DFT results

## MgO (Fm-3m)
derived from HSE06, and from the study of doping limits (r2SCAN, against HSE06's band edges) results
span between the two doping limits: 5.88 eV

## strontium silver oxide SrAg6O4 (Pnna)
derived from HSE06, and from the study of doping limits (r2SCAN, against HSE06's band edges) results
span between the two doping limits: 1.64 eV

## Ba2P2S5 (Pca2_1)
derived from HSE06, and from the study of doping limits (r2SCAN+rVV10, against HSE06's band edges) results
span between the two doping limits: 0.21 eV

## NaScTiO4 (Pnma)
derived from HSE06, and from the study of doping limits (r2SCAN+rVV10, against HSE06's band edges) results
span between the two doping limits: 1.35 eV

## magnesium mercury cadmium sulfide Mg2HgCdS4 (I-42m)
derived from HSE06, and from the study of doping limits (r2SCAN+rVV10, against HSE06's band edges) results
span between the two doping limits: 2.25 eV

## strontium zirconium oxide Sr6ZrO8 (Fm-3m)
derived from HSE06, and from the study of doping limits (r2SCAN, against HSE06's band edges) results
span between the two doping limits: 3.73 eV

## InSbS3 (Pnma)
derived from HSE06, and from the study of doping limits (r2SCAN+rVV10, against HSE06's band edges) results
span between the two doping limits: 1.15 eV

## magnesium mercury telluride Mg3HgTe4 (I-42m)
derived from HSE06, and from the study of doping limits (r2SCAN+rVV10, against HSE06's band edges) results
span between the two doping limits: 1.65 eV

## strontium magnesium nitride SrMg2N2 (P-3m1)
derived from HSE06, and from the study of doping limits (r2SCAN, against HSE06's band edges) results
span between the two doping limits: 2.31 eV

## CuGaSeS (I2_12_12_1)
derived from HSE06, and from the study of doping limits (r2SCAN, against HSE06's band edges) results
span between the two doping limits: 1.41 eV

## Li4Sc2O5 (Cmmm)
derived from HSE06, and from the study of doping limits (r2SCAN, against HSE06's band edges) results
span between the two doping limits: 3.60 eV

## potassium neodymium telluride KNdTe2 (R-3m)
derived from HSE06, and from the study of doping limits (r2SCAN+rVV10, against HSE06's band edges) results
span between the two doping limits: 2.51 eV

## Hg2CdO2(SeO4) (P-1)
derived from HSE06, and from the study of doping limits (r2SCAN+rVV10, against HSE06's band edges) results
span between the two doping limits: 1.97 eV

## NaScGe2O6 (C2/c)
derived from HSE06, and from the study of doping limits (r2SCAN, against HSE06's band edges) results
span between the two doping limits: 3.12 eV

## Cu2HgSnSe3S (Cm)
derived from HSE06, and from the study of doping limits (r2SCAN+rVV10, against HSE06's band edges) results
span between the two doping limits: 0.47 eV

## HgGa4As4S (R3m)
derived from HSE06, and from the study of doping limits (r2SCAN, against HSE06's band edges) results
span between the two doping limits: 0.52 eV

## aluminum arsenide AlAs
derived from HSE06, and from the study of doping limits (r2SCAN+rVV10, against HSE06's band edges) results
span between the two doping limits: 2.98 eV

## Ca3In2Ge3O12 garnet
derived from HSE06, and from the study of doping limits (r2SCAN, against HSE06's band edges) results
span between the two doping limits: 3.47 eV

## copper mercury indium sulfide Cu2HgIn2S5 (Cm)
derived from HSE06, and from the study of doping limits (r2SCAN+rVV10, against HSE06's band edges) results
span between the two doping limits: 0.48 eV

## Cu2GeSeS2 (Cc)
derived from HSE06, and from the study of doping limits (r2SCAN+rVV10, against HSE06's band edges) results
span between the two doping limits: 1.33 eV

## BaCaTi2O6 (Amm2)
derived from HSE06, and from the study of doping limits (r2SCAN, against HSE06's band edges) results
span between the two doping limits: 3.55 eV

## copper magnesium aluminum selenide CuMg2AlSe4 (Pmn2_1)
derived from HSE06, and from the study of doping limits (r2SCAN, against HSE06's band edges) results
span between the two doping limits: 0.98 eV

## GaSbO4 (Cmmm)
derived from HSE06, and from the study of doping limits (r2SCAN, against HSE06's band edges) results
span between the two doping limits: 1.75 eV

## melilite-type Sr2MgGe2O7
derived from HSE06, and from the study of doping limits (r2SCAN, against HSE06's band edges) results
span between the two doping limits: 3.11 eV

## B2AsP (I-42d)
derived from HSE06, and from the study of doping limits (r2SCAN, against HSE06's band edges) results
span between the two doping limits: 3.15 eV

## In4Sb3P (Pmm2)
derived from HSE06, and from the study of doping limits (r2SCAN+rVV10, against HSE06's band edges) results
span between the two doping limits: 1.69 eV

## magnesium zinc oxide Mg2ZnO3 (P-3m1)
derived from HSE06, and from the study of doping limits (r2SCAN, against HSE06's band edges) results
span between the two doping limits: 3.41 eV

## In2O(PO4) (P-1)
derived from HSE06, and from the study of doping limits (r2SCAN, against HSE06's band edges) results
span between the two doping limits: 2.34 eV

## Al4SiC4 (Pnma)
derived from HSE06, and from the study of doping limits (r2SCAN, against HSE06's band edges) results
span between the two doping limits: 0.44 eV

## NaGaTe2 (I4/mcm)
derived from HSE06, and from the study of doping limits (r2SCAN+rVV10, against HSE06's band edges) results
span between the two doping limits: 1.28 eV

## Cd5TeS4 (I-4m2)
derived from HSE06, and from the study of doping limits (r2SCAN, against HSE06's band edges) results
span between the two doping limits: 2.20 eV

## Sn2Sb2Se5 (P-3m1)
derived from HSE06, and from the study of doping limits (r2SCAN+rVV10, against HSE06's band edges) results
span between the two doping limits: 0.08 eV